Simulation summary

orthorhombic Ti<sub>2</sub>Fe<sub>7</sub> (space group Fmmm)
functional: DFT (LDA)
magnetic moment: 1.0 μB per atom

Ba2CaB2O6 (space group R-3m)
functional: DFT-PBEsol
softest optical mode frequency at q = 0 (negative if unstable): 53.09 cm⁻¹

tetragonal Ce<sub>2</sub>AsCl<sub>2</sub>I (space group P4mm)
functional: PET-OMat-S (machine-learned potential)
G<sub>H</sub>: 16.57 GPa
E<sub>VRH</sub>: 44.44 GPa
second-order elastic constant C<sub>11</sub>: 66.54 GPa
second-order elastic constant C<sub>12</sub>: 35.01 GPa
second-order elastic constant C<sub>13</sub>: 30.36 GPa
second-order elastic constant C<sub>33</sub>: 97.72 GPa

CaSnI4 (space group C2/m)
functional: rev-vdW-DF2
average nearest-neighbor distance at the 3-coordinate I site: 3.166 angstrom

orthorhombic RbHg<sub>2</sub>InTe<sub>4</sub> (space group I222)
functional: DFT (LDA)
E<sub>f</sub>: -0.4 eV atom⁻¹

tetragonal Nd<sub>2</sub>MnReSn<sub>2</sub> (space group P-4m2)
functional: PBEsol+DMFT
maximum dynamically screened moment of a d shell in the paramagnetic state: 3.162 μ_B
largest instantaneous d-shell magnetic moment: 3.390 μ_B

monoclinic BaZrTi<sub>2</sub>O<sub>7</sub> (space group C2)
functional: SCAN+rVV10
V/N: 15 Å³/atom

orthorhombic Ba<sub>2</sub>HfSTe<sub>2</sub>Se (space group Immm)
functional: PET-MAD-S 1.6 (machine-learned potential)
remark: without LO-TO splitting
ω<sub>max</sub>(Γ): 285 cm⁻¹

hexagonal AgIn (space group P6/mmm)
functional: SCAN
E<sub>f</sub>: 0.0 eV atom⁻¹

Mg5SSeTe3 (space group R3m)
functional: DFT (r2SCAN)
harmonic mean of the directional hole effective masses: 0.559 m₀

orthorhombic Mo<sub>3</sub>Co<sub>3</sub>Ag<sub>2</sub> (space group Pmm2)
functional: DFT-PBEsol
remark: without LO-TO splitting
ω<sub>max</sub>(Γ): 263 cm⁻¹

Cr2GaC MAX phase (space group P63/mmc), -2% biaxial strain in the (0001) plane
functional: AM05
near-Fermi-level density of states (DOS, window half-width ≈ 0.2 eV): 0.762 states/eV per atom